We ran r²SCAN+rVV10 on the reaction SiH3* → SiH2* + H* (further dissociation; following SiH3(NiPr2) → SiH3* + NiPr2*; the grafted Si is bonded to no atom of the surface) on clean (100) surface of TiN (periodic surface cell, 1.16 nm²) (remark: not checked against measurements) and found that its reaction energy is 0.43 eV. We ran HISS on 2 F at a regular As–As bond near the interface of Al2O3 on In0.5Ga0.5As(001) with an As-terminated surface (1.2 Å into In0.5Ga0.5As from its As-terminated (001) underside, which forms interface 2 with Al2O3) (remark: one site in one model; the passivant doesn't stay bonded at the defect; includes a wider rearrangement of the stack; the same calculation in HSE06 missed its lab check) and found that its E_t − E_v (0/-1), In0.5Ga0.5As is 0.15 eV and its E_t − E_v (-1/-2), In0.5Ga0.5As is 0.61 eV.